Calculated properties

At the GGA-PBEsol level, ordered Ge1.5Si1.5N4 [C2] (+2.4% uniaxial strain along [001], other dimensions held) shows a calculated band gap of 2.71 eV.

According to GGA-PBEsol, AgNb [P4/nmm] has a calculated band gap of 0.00 eV.

According to vdW-DF-C09, ordered Hf0.75Ti0.25S2 [P-4m2] has a calculated band gap of 0.33 eV.

At the LDA level, AlBN2 [Pmma] shows a calculated band gap of 2.33 eV.